Calculated properties

Task: estimate the SCAN+rVV10 result for orthorhombic W4C3 (Cmmm, No. 65) (on the lattice of V4C3).
Answer: D(E) averaged from about 0.2 eV below to about 0.2 eV above E_F 0.312 states/eV per atom

Task: estimate the HSE06 result for CsRb4ICl4 (Imm2).
Answer: volume per atom 41.3 Å^3/atom

Task: estimate the PBEsol+D3(BJ) result for rhombohedral Sr2BiSbO6 (R-3, No. 148).
Answer: maximum zone-centre phonon frequency ω_max of the modelled cell 654.3 cm^-1

Q: What does PET-OMat-S (machine-learned potential) give for Ti2Mo2N3 (I4/mmm)?
A: The bulk modulus B is 271 GPa.